Task: estimate the SevenNet-l3i5 (machine-learned potential) result for Mg2Zn2Si4P3N5 in P1.
Answer: enthalpy of mixing ΔH_mix from the P21 end members MgZnSi2N4 and MgZnSi2P4 115.6 meV per atom